DFT results

Compound  Space group  System  Theory  Remark  Result
NaMgIrH6  F-43m, cubic  Mn-for-Ir substitution (MnIr), 1 out of 4  SCAN  -  total magnetization of the cell 2 Bohr magnetons; largest on-site spin moment 2.021 Bohr magnetons
M-carbon (C)  -  neutral interstitial Li atom (Li_i), 32 atoms per supercell  GGA-PBEsol  -  total magnetization of the cell 0.997 Bohr magnetons; largest on-site spin moment 0.151 Bohr magnetons
In6GaP4As3  P1, triclinic  neutral antisite Ga on the P sublattice (GaP) (site 1 of 4), 28 atoms per supercell  r2SCAN+D3(BJ)-ATM  doubtful  total magnetization of the cell 0.218 Bohr magnetons; largest on-site spin moment 0.028 Bohr magnetons
AgCrO3F  C2/m  P substituting for O (1-fold site), 1 in 12  r2SCAN+D3(BJ)  doubtful  total magnetization of the cell 1 Bohr magnetons; largest on-site spin moment 0.503 Bohr magnetons
Ba2Nb2O7  Cmc21, orthorhombic  Hf-for-Nb substitution (HfNb) (6-fold site), 1 out of 8  GGA-PBEsol  doubtful: it relaxed to a cell whose proportions differ from the given one's by over 8%  total magnetization of the cell 1 Bohr magnetons; largest on-site spin moment 0.336 Bohr magnetons
Li3MoO3F3  R3, rhombohedral  neutral Li vacancy (VLi) (site 2 of 3), 40 atoms per supercell  r2SCAN+D3(BJ)  -  total magnetization of the cell 1 Bohr magnetons; largest on-site spin moment 0.181 Bohr magnetons
Mg3Ni5O8  R-3m  Al substituting for Ni (site 1 of 3), 1 in 10  r²SCAN  not the ground state  total magnetization of the cell 17 Bohr magnetons; largest on-site spin moment 1.658 Bohr magnetons
Ba2NH  R3m, rhombohedral  neutral Ba vacancy (VBa) (site 1 of 2), 28 atoms per supercell  mBEEF  -  total magnetization of the cell 2 Bohr magnetons; largest on-site spin moment 0.443 Bohr magnetons
chalcopyrite AgAlS2  I-42d, tetragonal  Fe-for-Al substitution (FeAl), Fe doping level: 25%  LDA  -  total magnetization of the cell 4.978 Bohr magnetons; largest on-site spin moment 3.346 Bohr magnetons
Na4BrI3  Pm-3m  neutral Br vacancy, 32-atom cell  r2SCAN+rVV10  -  total magnetization of the cell 1 Bohr magnetons; largest on-site spin moment 0.007 Bohr magnetons
InGa6As7  R3m, rhombohedral  neutral Ga vacancy (VGa) (site 1 of 6), 42 atoms per supercell  r²SCAN  -  total magnetization of the cell 1 Bohr magnetons; largest on-site spin moment 0.213 Bohr magnetons
Li2BaSiSSe3  Cm, monoclinic  Cl-for-Se substitution (ClSe) (site 1 of 2), 1 out of 12  SOGGA  -  total magnetization of the cell 0.997 Bohr magnetons; largest on-site spin moment 0.238 Bohr magnetons
Fr3Cu3As2  R-3m  Ge substituting for As, 1 in 8  GGA-PBEsol  doubtful: the moment doesn't fit the electron count, so bands are partly filled on this k-mesh  total magnetization of the cell 0.750 Bohr magnetons; largest on-site spin moment 0.099 Bohr magnetons
ScAl5N6  P3m1, trigonal  Si-for-Al substitution (SiAl) (site 1 of 5), 1 out of 20  r²SCAN  -  total magnetization of the cell 1 Bohr magnetons; largest on-site spin moment 0.093 Bohr magnetons
L12 MnPt3  Pm-3m, cubic  Nb-for-Pt substitution (NbPt), 1 out of 24  r²SCAN  doubtful  total magnetization of the cell 35.94 Bohr magnetons
delafossite LaCuO2  R-3m  Te substituting for Cu, 25% Te  GGA-PBEsol  doubtful  total magnetization of the cell 0.115 Bohr magnetons; largest on-site spin moment 0.018 Bohr magnetons
Sr3GeO5  I4/mcm, tetragonal  Ga-for-Ge substitution (GaGe), 1 out of 4  r²SCAN  -  total magnetization of the cell 1 Bohr magnetons; largest on-site spin moment 0.231 Bohr magnetons
KGeVCl6  P312, trigonal  neutral K self-interstitial (K_i), 27 atoms per supercell  vdW-DF-C09  -  total magnetization of the cell 7 Bohr magnetons; largest on-site spin moment 2.212 Bohr magnetons
Al6P2As3Sb  Pmm2, orthorhombic  neutral Al vacancy (VAl) (site 6 of 6), 24 atoms per supercell  r2SCAN+D3(BJ)-ATM  doubtful  total magnetization of the cell 0.000 Bohr magnetons; largest on-site spin moment 0.000 Bohr magnetons
Pb4SeTe3  Pmmm, orthorhombic  neutral Pb vacancy (VPb) (site 3 of 3), 32 atoms per supercell  HSE  doubtful  total magnetization of the cell 2 Bohr magnetons
Sn3O4  P21/c  Ta substituting for Sn (3-fold site), 1 in 12  MS-B86bl  -  total magnetization of the cell 1 Bohr magnetons
MnPt3O6  Cmmm, orthorhombic  neutral O vacancy (VO) (4-fold site), 30 atoms per supercell  r²SCAN  not the ground state  total magnetization of the cell 13.03 Bohr magnetons; largest on-site spin moment 4.259 Bohr magnetons
In2Ga4P5As  P3m1, trigonal  Pb-for-Ga substitution (PbGa) (site 2 of 4), Pb doping level: 25%  PBEsol+D3(BJ)  doubtful  total magnetization of the cell 0.363 Bohr magnetons; largest on-site spin moment 0.054 Bohr magnetons
LaSF  Pnma, orthorhombic  O-for-F substitution (OF), 1 out of 8  GGA-PBEsol  doubtful: the moment doesn't fit the electron count, so bands are partly filled on this k-mesh  total magnetization of the cell 0.655 Bohr magnetons; largest on-site spin moment 0.145 Bohr magnetons